We ran HSE06 on LiBSe$_2$ (space group I$\bar{4}$2d) and found that its computed lowest direct bandgap is 2.812 eV.
We ran LDA on TiNb2Mn (space group Immm) and found that its average DOS within approximately ±0.2 eV of the Fermi level is 0.863 states/eV per atom and its mean carrier speed at the Fermi energy is 3.851 10⁵ m/s.
When Fr5CuO2Po (space group P4/mmm) (+1% uniaxial strain along [110]) is calculated with r²SCAN, the lattice parameter a is 6.164 Å, the c lattice constant is 9.716 Å, the density is 6.387 g/cm3, the nearest-neighbor distance averaged over all atoms is 2.773 Å, the d$_{min}$(O–first shell) is 1.791 Å and the longest O–neighbour distance in the first coordination sphere is 1.791 Å.
When Ca$_2$SnTe$_3$ (calcium tin telluride) (space group C2/m) is calculated with LDA, the volume per atom is 31 Å³/atom.
We ran PBEsol+D3(BJ) on Zn$_7$S$_6$Se (space group R3m) (remark: doubtful: it includes the strain energy of another functional's geometry) and found that its enthalpy of formation is -0.9 eV/atom.
We ran SevenNet-l3i5 (machine-learned potential) on NbMo2 (space group Cmcm) (at 4 GPa) and found that its lowest q = 0 optical phonon frequency ν$_{opt}$ (minus sign if imaginary) is 120.9 cm-1.
When Al8P7As (space group F-43m) is calculated with vdW-DF3-opt2, the volume per atom is 21 Å³/atom.
When Ti$_2$RuCu intermetallic (space group Fm$\bar{3}$m) is calculated with WC, the average DOS within approximately ±0.2 eV of the Fermi level is 0.811 states/eV per atom and the mean carrier speed at the Fermi energy is 3.114 10⁵ m/s.
When NbSe (niobium selenide) (space group P$\bar{6}$m2) is calculated with MACE-MPA-0 (machine-learned potential), the enthalpy of formation is -0.7 eV/atom.
We ran r²SCAN on ordered AlAs$_{0.25}$Sb$_{0.75}$ (space group P3m1) (+1.5% [0001] uniaxial strain) and found that its average transverse strain is -0.274 %.
We ran r²SCAN on ordered CdS$_{0.25}$Te$_{0.75}$ (space group C2/m) and found that its Cd-site bond length averaged over the 6 nearest neighbours is 2.977 Å.
We ran GGA-PBEsol on Al$_4$BAs$_5$ (space group R3m) and found that its lowest q = 0 optical phonon frequency ν$_{opt}$ (minus sign if imaginary) is 49.36 cm-1.